We ran r2SCAN with the RPA's correction on the point defect V_{N}⁰ in PaBe4N4 (P4/nbm, tetragonal) and found that its N vacancy formation energy with RPA correction is 4.66 eV.